Calculated properties

Within HSE06, ScMoN$_{3}$ [Ama2, No. 40] (under biaxial strain of +3% in the (100) plane) (remark: without LO-TO splitting) is found to have a highest optical phonon frequency at Γ of 942 1/cm.

Rb$_{2}$YScSe$_{4}$ [P2/m, No. 10] (+1.2% strain applied along the [001] axis) was studied in PBEsol, where its low-frequency dielectric constant equals 14.5.

Within HSEsol, TiMoGe$_{2}$Si$_{2}$ [C2, No. 5] is found to have an electronic DOS in a window of about ±0.2 eV centered on the Fermi energy of 0.234 states/eV per atom.

Within r2SCAN, In$_{2}$AlGa$_{3}$P$_{6}$ [P1, No. 1] is found to have a crystallographic density D$_{x}$ of 4.101 g/cm3, an average nearest-neighbor distance ⟨d$_{NN}$⟩ of 2.389 Å, a lattice parameter along the a axis of 6.851 Å, a cell parameter along the b axis of 6.859 Å, a unit-cell parameter c of 6.868 Å and an average distance from Al to its 4 nearest neighbors of 2.372 Å.

Within r2SCAN, Ba$_{2}$N$_{2}$F [C2/c, No. 15] is found to have a lowest zone-center optical phonon frequency (negative if imaginary) of 66.41 1/cm.

KMgTlF$_{4}$ [I4mm, No. 107] was studied in SevenNet-l3i5 (machine-learned potential), where its mean atomic volume equals 16.3 Å^3/atom.

Within SCAN, Cr$_{4}$N [Cmmm, No. 65] is found to have a mean atomic volume of 10.2 Å^3/atom.

CdHgS$_{2}$ [P-4m2, No. 115] (superlattice with a 2 + 2 repeat) was studied in PET-MAD-S 1.6 (machine-learned potential), where its mean atomic volume equals 25.8 Å^3/atom.

Within HSE06, CaPt$_{3}$Al$_{2}$ [P6/mmm, No. 191] is found to have a mean atomic volume of 17.6 Å^3/atom.

ScBS$_{3}$ [R-3c, No. 167] was studied in LDA, where its mean atomic volume equals 18.2 Å^3/atom.

NaBC [P6$_{3}$/mmc, No. 194] (under biaxial strain of -1.5% in the (0001) plane) was studied in r2SCAN, where its energy relative to the unstrained structure equals 7.978 meV atom⁻¹ and its mean in-plane normal stress in the tension-positive convention equals -9.320 GPa.

Within EV93, TaZrMo$_{4}$ [F-43m, No. 216] (in the HfZrMo$_{4}$ lattice) is found to have an electronic DOS in a window of about ±0.2 eV centered on the Fermi energy of 0.626 states/eV per atom.

Ba$_{2}$LaBiO$_{6}$ [Fm-3m, No. 225] was studied in r2SCAN, where its lowest zone-center optical phonon frequency (negative if imaginary) equals -141.6 1/cm.

Within r2SCAN, Ca$_{2}$HfVN$_{4}$ [P2/m, No. 10] (remark: doubtful: a missing or small moment may come from starting with too little spin, or none) is found to have a crystallographic density D$_{x}$ of 6.383 g/cm3, an average nearest-neighbor distance ⟨d$_{NN}$⟩ of 2.197 Å, a lattice parameter along the a axis of 5.458 Å, a cell parameter along the b axis of 3.170 Å, a unit-cell parameter c of 5.786 Å and an average of the 6 shortest interatomic distances from the V site of 2.122 Å.

Within mTASK, Na$_{2}$ThAs$_{2}$ [P-3m1, No. 164] is found to have an electron effective mass of 0.78 m_e.

Within PBEsol, Pt$_{5}$InP [P4/mmm, No. 123] (in the Pt$_{5}$AlP lattice) is found to have an electronic DOS in a window of about ±0.2 eV centered on the Fermi energy of 0.161 states/eV per atom.